DFT results

r2SCAN run on Sr2(AsO4)Cl [P21/c] finished: calculated band gap = 4.64 eV
r2SCAN run on Rb2Ti6O6N3 [No. 162] finished: calculated band gap = 0.00 eV
HSEsol run on ordered Cu2Cd0.5Zn0.5GeO4 [No. 13] finished: calculated band gap = 1.92 eV
r²SCAN+rVV10 run on ZnTe [No. 205] finished: calculated band gap = 0.92 eV [measured: ZnTe (cubic, F-43m): band gap = 2.26 eV (300 K)]
HSE06 run on Pb17BiTi6O36 [No. 6] finished: calculated band gap = 1.45 eV
HSE06 run on Cs2PbW3O12 [No. 212] finished: calculated band gap = 3.82 eV
DD-RSH-CAM with spin-orbit coupling run on double perovskite Cs2LiLuCl6 finished: calculated band gap = 8.71 eV
r2SCAN run on LiCd2AlTe4 [I-4] finished: calculated band gap = 1.96 eV
HSE06 run on EuY2Sc2HfO8(O2)2 [Cm] finished: calculated band gap = 2.96 eV
HSE06 run on cristobalite-type BPO4 [No. 82] finished: calculated band gap = 9.59 eV
HSE06 run on BiAsSe3 [No. 14] finished: calculated band gap = 1.57 eV
HSE06 run on In4SnTe4 [No. 217] finished: calculated band gap = 1.43 eV
HSE06+D3 run on Mg3ZnO3(OH)F [No. 164] finished: calculated band gap = 2.14 eV
HSE06 run on lambda-Ta2O5 [No. 55] finished: calculated band gap = 3.77 eV [measured: Ta2O5 (phase not stated): band gap = 4.0 eV (n-type)]
HSE06 run on Li10BaLa4Al4SiO20 [No. 121] finished: calculated band gap = 6.55 eV
HSE06 run on BaCu2O2 [I41/amd] finished: calculated band gap = 2.61 eV
HSEsol run on Na2Si25C24H15I [P1] finished: calculated band gap = 3.60 eV
r²SCAN+rVV10 run on La3BiO6 [No. 148] finished: calculated band gap = 3.05 eV
HSE06 run on andalusite (Al2SiO5) finished: calculated band gap = 6.83 eV [measured: band gap = 9.2 eV (andalusite, 300 K, normal-incidence specular reflectance)]
G0W0 with spin-orbit coupling run on Sr7Si21N32 [Pm] finished: calculated band gap = 3.73 eV
r2SCAN run on Ba2CuPaO6 [No. 225] finished: calculated band gap = 1.10 eV
HSE06 run on Ag2HfS3 [P31m] finished: calculated band gap = 1.94 eV
GW (G0W0@r²SCAN) run on ordered Sn0.5Ge0.5I2 [No. 10], start: r²SCAN finished: calculated band gap = 2.90 eV
HSE06 run on Ba3Ge2Si2Se [No. 62] finished: calculated band gap = 1.70 eV
r²SCAN+rVV10 run on Mg2SnO4 [No. 166], NSP calculation finished: calculated band gap = 1.16 eV
r2SCAN run on Ti3CrC4 [No. 166] finished: calculated band gap = 0.00 eV
HSE06 run on ordered GaSb0.5As0.5 [No. 33] finished: calculated band gap = 1.07 eV [measured: GaSb0.5As0.5 (alloy, F-43m): band gap = 0.81 eV]
HSE06 run on MoB2O6 [No. 31] finished: calculated band gap = 4.57 eV
r²SCAN+rVV10 run on Cu2Hg3BeAl2Te8 [No. 81] finished: calculated band gap = 0.89 eV
LDA run on Zr4MoGe3 [No. 140] finished: calculated band gap = 0.00 eV
HSE06 run on NaInSe2 [No. 122] finished: calculated band gap = 2.38 eV
r2SCAN run on Ba29MoO32 [Cmmm] finished: calculated band gap = 2.11 eV